PBEsol ΔSCF on r2SCAN+rVV10 geometries gives an N atom (bonded to H, and to 3 Ru of the surface) of intact adsorbed NH on bare Ru(0001) (coverage 0.99 per nm²) (remark: not checked against measurements) a core-level N 1s binding-energy shift (relative to N bonded to 3 H in gaseous NH3, after adding the adsorbate-free surface's work function) of -2.47 eV.
r2SCAN ΔSCF on r2SCAN+rVV10 geometries gives an N atom (bonded to 2 C and Si) of intact adsorbed SiH2(NMe2)2 on amorphous Al2O3 with 7.2 OH groups/nm² (coverage 0.90 per nm²) (remark: not checked against measurements; one small patch, and a learned potential made the glass; the surface is metastable, as it has a lower form) a core-level N 1s binding-energy shift (relative to N bonded to 2 C and Si in gaseous SiH2(NMe2)2) of 0.36 eV, an initial-state part of the N 1s shift (relative to N bonded to 2 C and Si in gaseous SiH2(NMe2)2) of 1.10 eV and a final-state (screening) part of the N 1s shift (relative to N bonded to 2 C and Si in gaseous SiH2(NMe2)2) of -0.74 eV.
r2SCAN ΔSCF gives the H_i-C_Si associate in beta-Si3N4 (charge +1, atom: N with 1 C at 1.37 Å and 2 Si at 1.82 Å, 1.4 Å from the defect) (remark: such values missed their lab check) a core-level N 1s binding-energy shift (relative to the same site in the perfect crystal) of 2.01 eV, a core-level N 1s binding-energy shift (relative to the mean over N's sites in the perfect crystal) of 2.12 eV, an initial-state part of the N 1s shift (relative to the same site in the perfect crystal) of 2.25 eV and a final-state (screening) part of the N 1s shift (relative to the same site in the perfect crystal) of -0.24 eV.
PBEsol ΔSCF on r2SCAN geometries predicts that a vacancy of N next to interstitial H in wurtzite AlN (space group P63mc) (charge 0, atom: N with 4 Al at 1.86 to 1.90 Å, 2.3 Å from the defect) (remark: such values missed their lab check) has a core-level N 1s binding-energy shift (relative to the perfect crystal) of -0.24 eV.